DFT results

At the r2SCAN level, ScTi3Bi2P2 (space group P-6m2) (P3m1 order with 28% unlike pairs) (remark: doubtful: a label or description may not fit the structure that was computed) shows a cell parameter a of 3.707 Å and a c-axis length of 26.42 Å. At the r²SCAN+rVV10 level, ordered W0.5Mo0.5SSe (space group #187) shows a heat of formation of -0.82 eV/atom.